Simulation summary

compound & space group & method & result \\
\hline
NbWVC3 & Cm & DFT-PBEsol & ρ(300 K) 49.9 μΩ cm \\
GaMnPt$_{2}$ & Fm-3m, #225 & HSEsol & density of states N(E) averaged over approximately E$_{F}$ ± 0.2 eV 0.366 states/eV per atom; degree of spin polarisation around E$_{F}$ -14.25 %; maximum site-projected spin moment 4.284 Bohr magnetons \\